Computed values

With transition-state theory on r²SCAN+rVV10, we obtain for the reaction Mo(C6H6)* + H2 → MoH(C6H6·H)* on amorphous Si3N4 with 4.3 NH2 and 4.3 NH per nm², carrying the product of Mo(C6H6)2 → Mo(C6H6)* + C6H6 (10 Pa gas pressure, 1.16 nm² cell) (remark: not checked against measurements; a lower path may exist; includes a rearrangement of the surface; its edge-sharing tetrahedra may be unusually reactive; its electronic state is in doubt; one patch of a glass that a learned potential made; the adsorbed molecule has a nearly broken bond; the precursor's own reaction is doubtful; the product can fall back, so it assumes a further step that takes 1 s; the slab has a lower form; with estimated vibrations) a lg(r$_{net}$ / s⁻¹) per site, competing pathways excluded, T = 150 °C of -12.5, a lg(r$_{net}$ / s⁻¹) per site, competing pathways excluded, T = 250 °C of -12.1, a lg(r$_{net}$ / s⁻¹) per site, competing pathways excluded, T = 350 °C of -11.8 and a lg(r$_{net}$ / s⁻¹) per site, competing pathways excluded, T = 450 °C of -11.6.
Calculations on gaseous LaCp (name: (cyclopentadienyl)lanthanum) with ωB97M-V//ωB97X-D3(BJ) (remark: a ground state's spin is unsure; spin-contaminated) yield a spin multiplicity of the ground state of 1.
Calculations on an adlayer of atomic O on N/Ti-terminated TiN(100) (1.07 nm² cell) with RPBE//rev-vdW-DF2 (remark: not checked against measurements; may be far too high, as forms that rebuild the surface were set aside) yield a mean formation energy per adsorbate at 7.5 per nm², against O$_{2}$(g) of -2.15 eV.
With LAK on r²SCAN geometries, we obtain for an O atom (bonded to 2 In and 1 Ga; 2.83 Å from the defect) at an O vacancy holding one H (charge -1; as H on metal; the missing O was bonded to 1 In, 2 Ga and 1 Zn; nearest metals Zn at 1.5 Å, Ga at 1.8 Å, Ga at 2.1 Å, Zn at 2.6 Å and In at 3.6 Å) in amorphous In-Ga-Zn oxide (In:Ga:Zn = 2:3:1) (remark: such values missed their lab check; a learned potential made the glass; metals trap two of the electrons, and in HSE06 such forms are almost never as stable as charge +1) a ¹⁷O NMR quadrupolar coupling parameter C_Q of 5.31 MHz.
Calculations on HNEtMe adsorbed on amorphous Al2O3 with 7.2 OH per nm² (undissociated, 0.90 molecules/nm²) with rev-vdW-DF2//r²SCAN+rVV10 (remark: not checked against measurements; one small patch, and a learned potential made the glass; the surface is metastable, as it has a lower form) yield a binding energy to the surface (negative if bound) of -1.38 eV.
Calculations on the reaction N(g) → N(surface) on initially clean Cu(100) after adsorption of 11.8 N atoms per nm² (surface unit cell of 1.01 nm²) with r²SCAN+rVV10 (remark: this method missed its lab check; the slab may be too thin) yield a coverage-averaged reaction energy, 0 → this coverage of -4.23 eV.
With r²SCAN, we obtain for Ga_i in amorphous InGaZnO$_{4}$ (charge state +3, ground-state site in each structural model, averaged over models) (remark: this method missed its lab check; a learned potential made the glass) a d$_{min}$(Ga–X), X = any neighbouring atom of 1.81 angstrom.
Calculations on an O atom (bonded to 1 In, 1 Ga and 1 Zn at 1.80 to 2.25 Å) in a-InGaZnO$_{4}$ cooled at a rate of 270 × 10¹² K/s (quenched, defect-free, sample ID 4) with HSE06 on r²SCAN geometries (remark: such values missed their lab check; a learned potential made the glass; the sign means little, as η is near 1) yield a ¹⁷O NMR quadrupolar coupling parameter C_Q of 4.40 MHz.
Calculations on anti-CdI2-type Ta$_{2}$C with optB88-vdW//rev-vdW-DF2 (remark: not checked against measurements) yield an E$_{f}$ of -0.62 eV atom⁻¹. As measured, it has a formation enthalpy of -51 kcal/mol (298 K).
With ωB97M-V//ωB97X-D3(BJ), we obtain for gaseous InMe(acac) (name: (acetylacetonato)(methyl)indium) a contribution of indium 5s atomic orbitals to the molecular orbital holding the excess electron in the relaxed anion of 33 %, a contribution of indium 5p atomic orbitals to the molecular orbital holding the excess electron in the relaxed anion of 29 %, a contribution of carbon 2p atomic orbitals to the molecular orbital holding the excess electron in the relaxed anion of 26 %, a contribution of carbon 2s atomic orbitals to the molecular orbital holding the excess electron in the relaxed anion of 4 %, a proportion of the additional electron's orbital in the relaxed negative ion not described by the free atoms' occupied shells of 4 % and a √⟨r²⟩ of the excess-electron orbital at the anion's equilibrium structure of 2.2 angstrom.
Calculations on the gas-phase reaction TeMe(tBu) → TeMe + tBu with a collision-limit estimate on ωB97M-V//PBE0-D3(BJ) (remark: not checked against measurements; spin-orbit coupling is treated only roughly) yield a log10 of the upper limit to the high-pressure-limit rate constant (s⁻¹) at 200 °C of -1.8, a log10 of the upper limit to the high-pressure-limit rate constant (s⁻¹) at 300 °C of 1.8 and a log10 of the upper limit to the high-pressure-limit rate constant (s⁻¹) at 400 °C of 4.4.
With LAK on r²SCAN geometries, we obtain for an O atom (bonded to 2 In, 1 Ga and 1 Zn; 2.86 Å from the defect) at an O vacancy holding two H (charge 0; as two H on metals; the missing O was bonded to 1 In, 1 Ga and 1 Zn; nearest metals Zn at 1.9 Å, Ga at 1.9 Å, In at 2.3 Å, Zn at 3.4 Å and Zn at 3.5 Å) in amorphous In-Ga-Zn oxide (In:Ga:Zn = 5:1:6) (remark: such values missed their lab check; a learned potential made the glass) a ¹⁷O NMR quadrupolar coupling parameter C_Q of 2.69 MHz.
With r²SCAN, we obtain for an O atom (bonded to 1 In, 1 Ga and 2 Zn; 3.47 Å from the defect) at interstitial H (charge -1; as a hydroxyl; nearest metals Zn at 2.5 Å, Zn at 2.6 Å, In at 2.7 Å, Ga at 3.0 Å and Zn at 3.0 Å) in non-crystalline In–Ga–Zn oxide with [In]:[Ga]:[Zn] = 1:3:6 (remark: not checked against measurements; a learned potential made the glass; it may ionize in a larger cell; metals trap two of the electrons, and in HSE06 such forms are almost never as stable as charge +1; includes a lasting rearrangement of the glass; without the cell's charged background, about 0.2 eV higher per unit of positive charge; with the core hole its sign may differ) an initial-state oxygen 1s core-electron binding energy minus its mean value in the film without defects of 0.05 eV and an initial-state O 1s core-level binding energy shift relative to the same atom in the defect-free structure of -0.25 eV.
With PBE0-D3(BJ) on r²SCAN+rVV10 geometries, we obtain for the reaction La-O + H2O → La-OH + H-O of one molecule with one La-O bond in amorphous LaAlO$_{3}$ network (one typical site with d(La–O) = 2.48 Å, CN(attacked La) = 8 O, CN(leaving O) = 4 La, ∠La–O–La = 94°, 98° and 147° to this bond) (remark: a learned potential made the glass) a theoretical Γ-point band gap of the cell before the molecule is introduced of 6.00 eV and a theoretical reactant-state energy gap of the cell at the Gamma point (molecule alongside) of 5.87 eV.
With DLPNO-CCSD(T)/CBS//B3LYP-D4 plus ωB97M-V/SMD solvation, we obtain for the aqueous-phase reaction of OH⁻ with SiH$_{2}$(OH)-SiH$_{2}$F (Si cluster model) that breaks the Si-Si bond (microsolvated by 3 extra waters, 1 mol/L etchant, associative route) (remark: this method missed its lab check; the change with temperature is unreliable) a log₁₀(k$_{TST}$/s⁻¹) per bond (80 °C, [etchant] = 1 M) of 5.2.
With LAK on r²SCAN geometries, we obtain for an In atom (bonded to 6 O at 2.03 to 2.44 Å) in non-crystalline In–Ga–Zn oxide with [In]:[Ga]:[Zn] = 1:1:2 (quenched, defect-free, sample ID 5) (remark: such values missed their lab check, which had only other elements; a learned potential made the glass) a ¹¹⁵In quadrupole coupling C_Q (eQV_zz/h) of 316 MHz.
With r²SCAN+rVV10, we obtain for the removal of one surface atom as Ni(g) on initially bare Ni(100), after adsorbing 8.3 S per nm² (0.96 nm² cell) (remark: not checked against measurements; an upper bound) a removal energy at the easiest site found, with any ligands taken from the surface of 6.21 eV.
With r²SCAN ΔSCF on r²SCAN+rVV10 geometries, we obtain for an O atom (bonded to Mo, and to Mg of the surface; O-Mo 1.71 Å, O-surface Mg 2.18 Å) of intact adsorbed MoO2Cl2 on bare MgO(100) (coverage 0.71 per nm²) (remark: its lab check passed, but had no case like this; a bond of the surface opens; less sure, as electrons probably drifted into a level that the hole pulls down) an O 1s core-electron binding energy (CEBE) from the adsorbate-free substrate's vacuum level on a scale anchored to one measured line of 535.78 eV, an O 1s core-level shift with respect to the substrate line of 1.91 eV and a final-state contribution to the O 1s core-level shift relative to the substrate peak of -0.96 eV.
With scalar-relativistic LDA, we obtain for a pair of neutral Si and Ag atoms in vacuum (CM-frame energies, classical scattering off the repulsive wall of the lowest electronic state found) (remark: not checked against measurements) an elastic momentum-transfer cross section Q$_{m}$ at 100 eV of 3.63 Å², an elastic momentum-transfer cross section Q$_{m}$ at 300 eV of 2.28 Å², an elastic momentum-transfer cross section Q$_{m}$ at 1000 eV of 1.16 Å² and an elastic momentum-transfer cross section Q$_{m}$ at 3000 eV of 0.558 Å².
With r²SCAN on rescaled PBEsol geometries, we obtain for a freestanding 0.71-nm-thick (100)-oriented thin film of CoAl in No. 221 (5-atomic-layer slab with two Al-terminated surfaces) (remark: this method missed its lab check on elements' work functions) an electron work function of 3.57 eV.
With r²SCAN+rVV10, we obtain for EtI adsorbed on amorphous SiO2 with 4.1 OH per nm² (undissociated, 0.69 molecules/nm²) (remark: one small patch, and a learned potential made the glass; the surface is metastable, as it has a lower form) a Bader net charge on the adsorbed molecule or its fragments of 0.07 e and a ΔE$_{vac}$ on adsorption of 0.37 eV.
Calculations on the surface reaction CH$_{3}$NH$_{2}$_ads → CH$_{3}$_ads + NH$_{2}$_ads on tetragonal WSi$_{2}$(112), Si termination with harmonic transition-state theory on rev-vdW-DF2 (remark: this method missed its lab check on barriers) yield a log10(k$_{1}$/s⁻¹), forward step, T = 200 °C of -2.9, a log10(k$_{1}$/s⁻¹), forward step, T = 300 °C of -0.1, a log10(k$_{1}$/s⁻¹), forward step, T = 400 °C of 1.8, a log10 of the site-normalized backward rate constant in s⁻¹ at unit coverages, 300 °C of -13.1 and a log10 of the reactive sticking coefficient at 300 °C of -6.3.
Calculations on the reaction Si-O + H2O → Si-OH + H-O of one molecule with one Si-O bond in amorphous CaMgSi$_{2}$O$_{6}$ network (attack at Si with 4 O nearest neighbors, breaking a typical 1.62 Å bond to O, which has 1 Si and 2 Ca neighbors and bond angles of 94° and 108° with that bond) with PBE0-D3(BJ) on r²SCAN+rVV10 geometries (remark: not checked against measurements; a learned potential made the glass; other bonds change too; the search is unsure in glasses with a metal) yield a pre-reactive complex energy relative to the separated reactants (free molecule and empty glass) of -0.08 eV.
With r²SCAN-D4//ωB97X-D3(BJ), we obtain for the gas-phase ligand exchange Al(CH3CH(CH3)O)(CH3)2 + SiH3N(CH3)2 → Al(CH3CH(CH3)O)(N(CH3)2)(CH3) + SiH3CH3 (remark: not checked against measurements) a Δ$_{r}$H(298 K) of -42.5 kJ mol⁻¹.